rev-vdW-DF2 run on SiH3Cl adsorbed on Si-terminated PtSi(011) (axes b < a < c) precovered with 6.3 Cl per nm², 1.58 nm² cell finished: length of the Si–H bond in the adsorbed state = 1.49 Å, length of the Si–Cl bond in the adsorbed state = 2.08 Å
rev-vdW-DF2 run on SiH4 adsorbed on Si-terminated tetragonal MoSi2(112) precovered with 6.5 Br per nm², 1.24 nm² cell (remark: the surface itself rearranges; the layer has a lower arrangement that the search missed) finished: length of the Si–H bond in the adsorbed state = 1.49 Å